Simulation summary

r²SCAN+rVV10//rev-vdW-DF2 predicts that the reaction 10 Ti(CH3)Cl3(g) + 2 SiHCl3(g) + 4 H2(g) → TiSi2(s) + 9 TiCl4(g) + 10 CH4(g) (remark: this method missed its lab check, putting depositions too far uphill) has a reaction energy (electronic) of -10.81 eV, a Δ_rG at 200 °C, p_i = 1 bar for every gas of -10.40 eV, a Δ_rG at 300 °C, p_i = 1 bar for every gas of -10.50 eV and a Δ_rG at 400 °C, p_i = 1 bar for every gas of -10.56 eV. RPBE//rev-vdW-DF2 predicts that the reaction Mo(PF3)6(g) + 4 SiHCl3(g) → MoSi2(s) + 2 SiCl4(g) + 6 PF3(g) + 4 HCl(g) (remark: this method missed its lab check, putting depositions too far uphill) has a reaction energy (electronic) of 3.51 eV, a Δ_rG at 200 °C, p_i = 1 bar for every gas of -1.97 eV, a Δ_rG at 300 °C, p_i = 1 bar for every gas of -3.01 eV and a Δ_rG at 400 °C, p_i = 1 bar for every gas of -4.03 eV. optB88-vdW//rev-vdW-DF2 predicts that the reaction WBr5(gas) + 5/2 HCHO(gas) ⟶ W(solid) + 5/2 CO(gas) + 5 HBr(gas) (remark: this method missed its lab check, putting depositions too far uphill) has a reaction energy (electronic) of 2.22 eV, a Δ_rG at 200 °C, p_i = 1 bar for every gas of -0.81 eV, a Δ_rG at 300 °C, p_i = 1 bar for every gas of -1.34 eV and a Δ_rG at 400 °C, p_i = 1 bar for every gas of -1.87 eV. rev-vdW-DF2 gives the reaction Al(CH3CH(CH2)CH3)3(g) + Ru(EtCp)2(g) → RuAl(s) + 3 CH3C(CH2)CH3(g) + 14/3 CH3CCH(g) + 7/6 H2(g) (remark: this method missed its lab check, putting depositions too far uphill) a reaction energy (electronic) of 9.26 eV, a Δ_rG at 200 °C, p_i = 1 bar for every gas of 2.83 eV, a Δ_rG at 300 °C, p_i = 1 bar for every gas of 1.65 eV and a Δ_rG at 400 °C, p_i = 1 bar for every gas of 0.48 eV. rev-vdW-DF2 gives the reaction Co(CO)3(NO)(g) → Co(s) + 3 CO(g) + NO(g) (remark: this method missed its lab check, putting depositions too far uphill) a reaction energy (electronic) of 3.87 eV, a Δ_rG at 200 °C, p_i = 1 bar for every gas of 1.66 eV, a Δ_rG at 300 °C, p_i = 1 bar for every gas of 1.24 eV and a Δ_rG at 400 °C, p_i = 1 bar for every gas of 0.83 eV.